First-principles data

crystal & space group & method & density [g/cm3] & mean nearest-neighbour (NN) spacing [Å] & lattice parameter a [Å] & unit-cell edge length c [Å] & average of the 4 shortest interatomic distances from the Cd site [Å] \\
\hline
PbCdO$_{2}$ & P4/nmm, No. 129 & rev-vdW-DF2 & 8.431 & 2.271 & 4.153 & 8.032 & 2.237 \\